zinc-blende beryllia
functional: r2SCAN
remark: signs depend on the cell's orientation
frequency-doubling coefficient d14: 0.21 pm/V

ordered Hf0.5Zr0.5GeO4 in I-4m2
functional: r2SCAN
remark: signs depend on the cell's orientation
frequency-doubling coefficient d31: -0.02 pm/V

AlCdLa3S7 in P63
functional: r2SCAN
remark: signs depend on the cell's orientation
frequency-doubling coefficient d33: -0.69 pm/V
frequency-doubling coefficient d31: -0.64 pm/V

AgAlSe2 in P-4m2
functional: r2SCAN
remark: signs depend on the cell's orientation
frequency-doubling coefficient d31: -0.61 pm/V

Al2BeSiN4 in I-42m
functional: r2SCAN
remark: signs depend on the cell's orientation
frequency-doubling coefficient d14: -0.64 pm/V